compound & space group & system & method & remark & result \\
\hline
Mn-Ni compound MnNi5 & Cmmm, #65 & (010) surface plane, thickness t = 15.7 Å & r2SCAN meta-GGA & - & magnetic moment 1.2 μB per atom \\
BaMn2PAs & I4mm, #107 & point defect Te_As, 1 of 5 replaced & DFT-LDA & - & near-EF spin polarization -17.51 %; M_tot per cell 35.06 Bohr magnetons; maximum site-projected spin moment 3.441 Bohr magnetons \\
KLuW2O8 & C2/c & neutral Lu vacancy, 48-atom cell & HSE06 hybrid DFT & doubtful & computed maximum bandgap in the neighbourhood of the Fermi energy 2.348 eV \\
Ca6S5 & C2/m & (010) surface, 11.9 Å film & DFT (PBEsol) & - & ionization potential 3.2 eV \\
Mg4CeNdSi4 & I4/mmm & - & DFT (PBEsol) & - & near-EF spin polarization 58.14 %; maximum site-projected spin moment 3.269 Bohr magnetons \\
La4InTe3 & I4/mmm & (100) surface, 6.4 Å film & HSE06 hybrid DFT & - & work function Φ 3.2 eV \\
KHg2AlS4 (potassium mercury aluminum sulfide) & I222, #23 & - & HSE06 hybrid DFT & - & length of lattice vector a 6.415 Å; lattice constant b 7.590 Å; c-axis length 8.835 Å; D_calc 4.598 g/cm³; mean nearest-neighbour distance 2.432 Å; shortest interatomic distance d_min 2.270 Å \\
Sc-Ru-In compound Sc2RuIn & P4/mmm, #123 & - & DFT (PBEsol) & - & computed energy gap 0.0 eV \\
Ge7SSe2Te4 & Cm & neutral Se-on-Te antisite (site 3 of 4), 42-atom cell & r2SCAN meta-GGA & - & mean outward displacement of first-shell atoms from the defect site -0.065 Å; largest displacement magnitude among host-lattice atoms 0.157 Å \\
NaCaCoH6 (sodium calcium cobalt hydride) & F-43m, #216 & (110) surface plane, thickness t = 4.9 Å & DFT (PBEsol) & - & ionization potential 4.5 eV \\
Ir-Rh compound IrRh8 & I4/mmm, #139 & (001) surface plane, thickness t = 7.6 Å & DFT (PBEsol) & - & work function Φ 5.3 eV \\
CoB (cobalt boride) & Pnma, #62 & (110) surface plane, thickness t = 7.8 Å & r2SCAN meta-GGA & doubtful: it includes the strain energy of another functional's geometry & E_surf 2.9 J/m^2 \\
Cs3Te2Se2 & P-1, #2 & - & HSE06 hybrid DFT & - & computed energy gap 0.0 eV \\
Ti-V-Sn compound TiV2Sn & P4_2/mmc, #131 & point defect Nb_Ti, with 25% niobium & r2SCAN meta-GGA & doubtful: the cells may differ in a second way, such as a distortion that only some of them made, so their differences needn't come from the stated change & avg. dopant–NN distance (2 neighbors) 2.415 Å \\
SrLu2F8 (strontium lutetium fluoride) & C2/m, #12 & - & TASK & - & hole effective mass mh* harmonically averaged over directions 4.059 m0 \\
KNaZnO2 & C2/c & (010) surface, 9.6 Å film & SCAN+rVV10 & - & ionization potential 2.7 eV \\
Ni-Ag-Cu compound NiAg2Cu4 & I4mm, #107 & - & MACE-MPA-0 (machine-learned potential) & - & bulk modulus B 114 GPa \\
Fe-Rh-Ni compound Fe4RhNi3 & Pmma, #51 & point defect Pd_Rh, 1 of 4 replaced & DFT (PBEsol) & - & density of states N(E) averaged over approximately EF ± 0.4 eV 1.065 states/eV per atom; near-EF spin polarization -15.01 %; M_tot per cell 50.35 Bohr magnetons; maximum site-projected spin moment 2.659 Bohr magnetons \\
2H-BaNiO3 & - & point defect Si_Ni, 1 of 6 replaced & r2SCAN meta-GGA & - & substitution energy E_sub -5.6 eV \\
Pt2SeSO8 & Amm2, #38 & - & PBE0-1/3 & - & average volume per atom 12 Å³/atom \\
V-Mo-Cr compound V2MoCr & Fm-3m, #225 & point defect Hf_Mo, 1 of 8 replaced & r2SCAN meta-GGA & - & length of lattice vector a 5.989 Å; avg. dopant–NN distance (8 neighbors) 2.671 Å; volume change per atom 1.289 % \\
Nb-Au compound NbAu5 & P2/m, #10 & - & AM05 & - & computed energy gap 0.0 eV \\
Ta-W-Ir-Co compound TaWIr3Co3 & Amm2, #38 & - & r2SCAN meta-GGA & - & magnetic moment 0.3 μB per atom \\
Zn3Ga2Ge3N8 & P-4 & neutral Ga vacancy (site 2 of 2), 32-atom cell, from the pure elements & r2SCAN meta-GGA & - & E_form 6.8 eV \\